formula  space group  system  functional  result
LaAu₂AgAl₂  P3̄m1  neutral Au antisite on the Al site (Au_Al), cell size N_atoms = 24  HSE12  mean density of states in a window of roughly ±0.4 eV centred on EF 0.363 states/eV per atom
Li4Fe3CoO8  C2/m  -  r2SCAN+rVV10  mean density of states in a window of roughly ±0.4 eV centred on EF 0.203 states/eV per atom; near-EF spin polarization -20.96 %; largest local magnetic moment (spin contribution) 3.850 Bohr magnetons
Sn₇Ge₆Si₃  P3m1  As substituting for Sn (As_Sn) (site 5 of 7), 1-in-21 replacement  GGA-PBEsol  mean density of states in a window of roughly ±0.4 eV centred on EF 0.221 states/eV per atom
SrRh₂Ga₂  I4/mmm  neutral N interstitial (Nᵢ), cell size N_atoms = 25  HSE  mean density of states in a window of roughly ±0.4 eV centred on EF 0.168 states/eV per atom
Mg₆Ag₂Ga  P3̄m1  neutral Ga antisite on the Ag site (Ga_Ag), cell size N_atoms = 36  HSE  mean density of states in a window of roughly ±0.4 eV centred on EF 0.269 states/eV per atom
HfIrAl₅  P4/mmm  Ti substituting for Hf (Ti_Hf), 1-in-4 replacement  HSE  mean density of states in a window of roughly ±0.4 eV centred on EF 0.273 states/eV per atom
TaVMoC₂  R3m  neutral vanadium antisite on the Mo site, cell size N_atoms = 35  HSE  mean density of states in a window of roughly ±0.4 eV centred on EF 0.474 states/eV per atom
Mg₃Y₃IrAgCu  P3  -  HSE  mean density of states in a window of roughly ±0.4 eV centred on EF 0.642 states/eV per atom
Zn₇Al  Fm3̄m  Si substituting for Al (Si_Al), 1-in-4 replacement  r2SCAN+SOC  mean density of states in a window of roughly ±0.4 eV centred on EF 0.297 states/eV per atom
HfRh6Ge3P  P-6m2  Sn substituting for Ge, 1 in 9  GGA-PBEsol  mean density of states in a window of roughly ±0.4 eV centred on EF 0.464 states/eV per atom
Hf2Ta3Nb2C7  I4mm  -  BLYP  mean density of states in a window of roughly ±0.4 eV centred on EF 0.310 states/eV per atom
tetragonal YC2  I4/mmm  P substituting for C, 1 in 16  HSE  mean density of states in a window of roughly ±0.4 eV centred on EF 0.209 states/eV per atom